Compound & Space group & Method & Shear modulus [GPa] & Young's modulus [GPa] \\
\hline
LiSrGaAl2N4 & P-1 & DFT (r2SCAN) & 89 & 218 \\